dipolar dissociation (DD) channel e⁻ + SO(OH)₂ → H⁻ + [SO₂(OH)]⁺ + e⁻ (gas phase), parent molecule: sulfurous acid by r²SCAN-D4//ωB97X-D3(BJ) (remark: not checked against measurements) -> reaction threshold energy from thermochemistry at 0 K 12.34 eV
dissociative electron attachment to gas-phase BCl₂(AsH₃) producing BCl₂⁻ and AsH₃ by CCSD(T)//ωB97X-D3(BJ) (remark: not checked against measurements) -> reaction threshold energy from thermochemistry at 0 K -1.07 eV
the gas-phase ion-pair formation e⁻ + FeI2(CO)4 → FeI(CO)4⁺ + I⁻ + e⁻ by r²SCAN-D4//ωB97X-D3(BJ) (remark: not checked against measurements) -> reaction threshold energy from thermochemistry at 0 K 6.68 eV
the gas-phase ion-pair formation e⁻ + SiFClBr2 → SiFClBr⁺ + Br⁻ + e⁻ by ωB97M-V//ωB97X-D3(BJ) (remark: not checked against measurements) -> reaction threshold energy from thermochemistry at 0 K 8.68 eV
reaction SiCl₂Br(g) + e⁻ → SiCl₂(g) + Br⁻(g) by B2GP-PLYP-D3(BJ)//ωB97X-D3(BJ) (remark: not checked against measurements) -> reaction threshold energy from thermochemistry at 0 K -1.07 eV
gas-phase ion-pair formation e⁻ + MoCl(PMe3) → MoCl⁻ + PMe3⁺ + e⁻ by r²SCAN-D4//ωB97X-D3(BJ) (remark: not checked against measurements; a ground state's spin is unsure) -> reaction threshold energy from thermochemistry at 0 K 8.04 eV
gas-phase dissociative ionization e⁻ + guan → (CH3)2NCNCH(CH3)2⁺ + NiPr + 2 e⁻, parent molecule: the neutral radical of the N,N'-diisopropyl-2-dimethylamidoguanidinato ligand by PBE0-D3(BJ)//ωB97X-D3(BJ) (remark: not checked against measurements) -> reaction threshold energy from thermochemistry at 0 K 8.66 eV
the gas-phase dissociative ionization e⁻ + SnCl(OH)2 → SnCl(OH)⁺ + OH + 2 e⁻ by ωB97M-V//ωB97X-D3(BJ) (remark: not checked against measurements) -> reaction threshold energy from thermochemistry at 0 K 11.52 eV